Simulation summary

Q: What does r2SCAN give for vanadium monohydride (No. 66)?
A: The λe-ph is 0.292 and the electron MFP at room temperature is 9.894 nm.

Q: What does r2SCAN give for vanadium molybdenum nitride (VMo3N4) (No. 187)?
A: The lattice constant a is 2.812 angstrom, the length of lattice vector c is 11.23 angstrom, the density ρ is 8.528 g cm⁻³, the average nearest-neighbor distance is 2.115 angstrom, the minimum first-shell distance around Mo is 2.121 angstrom and the longest Mo–neighbour distance in the first coordination sphere is 2.223 angstrom.

Q: What does r2SCAN give for the Ta-W-Ru compound TaW2Ru2 (No. 139)?
A: The density ρ is 15.90 g cm⁻³, the average nearest-neighbor distance is 2.637 angstrom, the lattice constant a is 3.121 angstrom, the length of lattice vector c is 16.09 angstrom and the mean bond length between the Ru site and its 8 nearest neighbours is 2.758 angstrom.

Q: What does HLE17 give for sodium lithium rhodium chloride (Na2LiRhCl6) (No. 146) (uniaxial strain ∥ [0001]: +1.6%, transverse dimensions constant)?
A: The calculated bandgap is 2.33 eV.

Task: estimate the HSE06+D3(BJ) result for ZrSnS2Te2 (P3m1).
Answer: DOS within ~0.2 eV of EF 0.091 states/eV per atom, Hill shear modulus 22.60 GPa, Hill Young's modulus EH 57.21 GPa, elastic stiffness constant C11 99.88 GPa, elastic stiffness constant C12 35.96 GPa and elastic stiffness constant C13 22.69 GPa

Task: estimate the LDA result for ordered PbSi0.25Ge0.75 (No. 25).
Answer: DOS within ~0.2 eV of EF 0.480 states/eV per atom

Task: estimate the r2SCAN result for NiCu2In4 (R-3m) (+3% biaxial strain in the (0001) plane) (remark: doubtful).
Answer: energy relative to the unstrained structure 10.09 meV atom⁻¹

Q: What does PET-MAD-S 1.6+D3(BJ) (machine-learned potential) give for sodium silver sulfide (NaAgS) (No. 216)?
A: The cell volume per atom is 20.1 Å³/atom.

Experimentally, MoO3 (orthorhombic, Pnma) has a density of 4.692 g/cm³.
Q: What does r2SCAN give for molybdic oxide (No. 173)?
A: The lattice constant a is 4.936 angstrom, the length of lattice vector c is 4.629 angstrom, the density ρ is 4.894 g cm⁻³, the average nearest-neighbor distance is 1.758 angstrom, the minimum first-shell distance around Mo is 1.758 angstrom and the longest Mo–neighbour distance in the first coordination sphere is 1.758 angstrom.

Task: estimate the PBEsol result for the Ba-La-Mg compound Ba10LaMg (No. 139) (remark: without LO-TO splitting).
Answer: top zone-centre optical mode 127 cm⁻¹

Q: What does PBEsol give for thorium thallium fluoride (ThTl2F6) (No. 189)?
A: The average high-frequency dielectric constant is 3.295, the direction-averaged n(0) is 1.815 and the extraordinary minus ordinary refractive index is 0.026.

Q: What does PBEsol give for ordered Sn0.375Ge0.625 (No. 25)?
A: The formation enthalpy is 0.05 eV per atom.

Q: What does HISS give for GaIn3Se3S (No. 8) (+1% strain applied along the [001] axis)?
A: The calculated bandgap is 1.64 eV.

Task: estimate the LDA result for the Ni-Cu-Al compound Ni2CuAl (No. 123).
Answer: cell volume per atom 10.8 Å³/atom

Q: What does r2SCAN give for ZnLaNi2As2 (P-3m1) (on the lattice of MgLaNi2As2)?
A: The DOS within ~0.2 eV of EF is 0.644 states/eV per atom, the ħω_p (directional average) is 3.239 eV, the ħω_p,ab is 3.353 eV, the Drude plasma energy ħω_p along the c axis is 3.000 eV, the direction-averaged ρλ is 16.41 10⁻¹⁶ Ω m² and the ρ0λ within the basal plane is 15.92 10⁻¹⁶ Ω m².

Task: estimate the rVV10 result for aluminum bismuth selenide (AlBiSe) (No. 11).
Answer: B0 20 GPa

Q: What does r2SCAN give for Al8P3As4Sb (No. 6) (remark: without LO-TO splitting)?
A: The top zone-centre optical mode is 446 cm⁻¹.

Task: estimate the HSE06 result for MgTa2Se6 (Imm2).
Answer: cell volume per atom 25.0 Å³/atom

Task: estimate the M05 result for Cu2TeBr6 (No. 148) (+2.4% strain applied along the [1-100] axis).
Answer: calculated direct band gap 3.627 eV

Q: What does optB86b-vdW give for ordered BCl1.5I1.5 (No. 6)?
A: The cell volume per atom is 32.7 Å³/atom.

Q: What does PBEsol+U give for SrAg2Zn2 (I4/mmm)?
A: The DOS within ~0.2 eV of EF is 0.448 states/eV per atom.

Q: What does PBEsol give for half-Heusler LiMgBi (F-43m)?
A: The Hill shear modulus is 22.72 GPa, the Hill Young's modulus EH is 55.78 GPa, the elastic stiffness constant C11 is 58.70 GPa, the elastic stiffness constant C12 is 21.81 GPa and the elastic stiffness constant C44 is 26.13 GPa.

Q: What does LDA give for Zn2Cd2Se3Te (No. 8)?
A: The electron effective mass is 0.05 m₀.

Q: What does PET-OMAD-S+D3(BJ) (machine-learned potential) give for GePTe3 (No. 148) (biaxially strained by +1.5% in the (0001) plane)?
A: The frequency of the lowest Γ-point optical mode (negative values denote imaginary frequencies) is 62.51 cm⁻¹.